Computed values

SiHN(CH₃)₂* dissociation to SiN(CH₃)₂* + H* at the (110) surface of molybdenum | r2SCAN+rVV10//rev-vdW-DF2 (remark: the same calculation in rev-vdW-DF2 missed its lab check) | activation barrier relative to the adsorbed reactant: 0.01 eV
Si₀.₅Ge₀.₅(100)-p(2×2) (clean, asymmetric-dimer model), I atom (bonded to Si of the surface) of reacted SiH2I2 (split into H2ISi (on Ge and Si) and I (on Si)), coverage 0.82 per nm² | HSE06 ΔSCF on r2SCAN+rVV10 geometries (remark: its lab check passed, but had no case like this; one random arrangement of the alloy; other products may be lower) | EB(I 3d5/2) (adsorbate-free surface E_vac = 0, calibrated to one experimental line): 624.50 eV
gas-phase ion-pair formation e⁻ + Zr(MeCp)Me(OMe) → Zr(MeCp)(OMe)⁺ + CH3⁻ + e⁻ | ωB97M-V//ωB97X-D3(BJ) (remark: not checked against measurements) | minimum energy thermochemically required for the reaction at 0 K: 8.51 eV
beta-Si3N4 (space group P63/m), interstitial O, charge -1, spin 1/2, about Cs symmetry | DD-PBE0 on HSE06 geometries (remark: this charge is never the stable one) | integrated spin density summed over all N sites: 0.25 electrons | integrated spin density summed over all O sites: 0.76 electrons | integrated spin density summed over all Si sites: -0.01 electrons
gaseous CHI2, name: diiodomethyl radical | CCSD(T)//ωB97X-D3(BJ) | adiabatic IE: 7.74 eV
amorphous 1:2:1 indium-gallium-zinc oxide, O atom (neighbours Ga at 1.83 Å (which has 4 O), Zn at 1.95 Å (4 O), In at 2.21 Å (6 O), Zn at 2.26 Å (4 O); 2.95 Å from the defect) at an O vacancy (charge 0; the missing O was bonded to 1 In, 1 Ga and 1 Zn; nearest metals Ga at 1.6 Å, Zn at 1.8 Å, In at 2.0 Å, Zn at 3.4 Å and Ga at 3.5 Å) | LAK ΔSCF on r2SCAN geometries (remark: not checked against measurements; a learned potential made the glass) | O 1s core-level binding energy shift relative to the O average in the defect-free film: -0.07 eV
SnO₂ (tetragonal, P42/mnm) with 6.25% Sb occupancy of the Sn site (1.7×10²¹ cm⁻³), periodic array of neutral dopants, at the undoped r2SCAN lattice, no spin-orbit coupling | LAK on r2SCAN geometries (remark: not checked against measurements) | scattering potential of the dopant for conduction electrons (product of cell volume and r.m.s. matrix element, wave vector change 0.82 Å⁻¹, 1.90 eV from the band edge): 98 eV Å³
[TiF₂(OH)₂(H₂O)₂] dissolved in water, distorted octahedral, singlet | ωB97M-V/SMD//B3LYP-D4 with no outer waters | E_HOMO: -11.483 eV | lowest unoccupied MO energy (orbital may be spatially diffuse): 0.279 eV | gas-to-solution transfer energy (continuum solvent model): -127.9 kJ mol⁻¹ | dipole moment: 10.34 D
amorphous 1:3:2 indium-gallium-zinc oxide, Ga atom (with a share of the trapped electrons; neighbours O at 1.84, 1.96 and 2.03 Å; nearest metal Zn at 2.53 Å; 1.61 Å from the defect) at an O vacancy (charge 0; the missing O was bonded to 1 In, 1 Ga and 1 Zn; nearest metals Zn at 1.5 Å, Ga at 1.6 Å, In at 2.5 Å, Ga at 3.1 Å and Ga at 3.1 Å) | LAK on r2SCAN geometries (remark: such values missed their lab check; a learned potential made the glass) | NQCC C_Q for Ga-71: -26.3 MHz | quadrupolar asymmetry: 0.81
a single Os adatom at an A step (with a square microfacet) of Os(0001) | transition-state theory on r2SCAN+rVV10 (remark: this method missed its lab check on barriers) | hopping rate per path along the step edge, at its foot, at 25 °C: 3.7e-16 s⁻¹ | hopping rate per path along the step edge, at its foot, at 100 °C: 1.8e-10 s⁻¹ | hopping rate per path along the step edge, at its foot, at 250 °C: 0.00051 s⁻¹ | hopping rate per path along the step edge, at its foot, at 400 °C: 2.0 s⁻¹
clean (110) facet of W, reaction Si2Cl6 → SiCl3* + SiCl3*, 1.13 nm² cell | optB88-vdW//r2SCAN+rVV10 (remark: not checked against measurements) | reaction energy before product desorption, relative to the separated reactants: -3.84 eV
orthorhombic PtSi (platinum silicide) (space group Pnma, no. 62), (011) surface, outer planes as cut: Si2/Pt2/Pt2/Si2 at depths of 0.0/0.9/1.2/2.1 Å, axes: 5.7 × 3.6 × 6.0 Å | RPBE//rev-vdW-DF2 (remark: not checked against measurements) | specific surface energy: 0.92 J/m^2
HfZrO4 (space group Pc), Pt on Hf's site, net spin 1 μB at charge -5 and 0 μB at charge -6 | HSE06 hybrid DFT (remark: it has rearranged away from the named sites; one charge is never the lowest (negative U); an unsure charge correction; such barriers missed their lab check, and real ones can be far lower) | classical barrier for electron capture at charge state -5 (configuration-coordinate diagram): 0.03 eV | electron capture barrier from Marcus theory (initial charge state -5): 0.04 eV
amorphous 5:1:3 indium-gallium-zinc oxide, In atom (neighbours O at 2.09, 2.11, 2.12, 2.13 and 2.32 Å; nearest metal Zn at 2.97 Å; 2.2 Å from the defect) at an O vacancy (charge +1; the missing O was bonded to 2 In, 1 Ga and 1 Zn; nearest metals Ga at 2.1 Å, In at 2.2 Å, In at 2.5 Å, Zn at 2.5 Å and In at 3.5 Å) | LAK on r2SCAN geometries (remark: not checked against measurements; a learned potential made the glass; the structure isn't a minimum in HSE06; it may ionize in a larger cell; the isotropic part lacks core polarization; this form is never the stable one in HSE06) | ¹¹⁵In isotropic hyperfine coupling constant: 322 MHz | principal hyperfine parameter Aii of ¹¹⁵In (smallest in magnitude): 299 MHz | A_mid(¹¹⁵In) (hyperfine principal value of intermediate magnitude): 302 MHz | largest-magnitude principal value of the ¹¹⁵In hyperfine tensor: 365 MHz
Heusler Ni₂ZrIn, r2SCAN structure | LAK | ρ₀λ product (constant mean free path approximation): 10.8 ×10⁻¹⁶ Ω m²
C54 titanium disilicide, Zr_Ti | RPBE (remark: not checked against measurements) | lowest principal value of the force dipole tensor (positive when it dilates the crystal): 5.6 eV | intermediate principal elastic dipole component (sign convention: positive = expansive): 7.2 eV | highest principal component of the elastic dipole tensor, P_max (positive for expansion of the host): 7.7 eV